First-principles data

Q: What does DFT (r2SCAN) give for an O atom (bonded to 2 Ga and 1 Zn; 2.88 Å from the defect) at interstitial H (charge -1; as H on metal; nearest metals Ga at 1.6 Å, Zn at 2.4 Å, Ga at 2.8 Å, Zn at 2.9 Å and Ga at 3.0 Å) in amorphous In-Ga-Zn-O (In:Ga:Zn = 1:4:1) (remark: such values missed their lab check; a learned potential made the glass; usually not the lowest form at this charge)?
A: The quadrupole coupling C_Q of ¹⁷O is 5.20 MHz and the field-gradient asymmetry η is 0.39.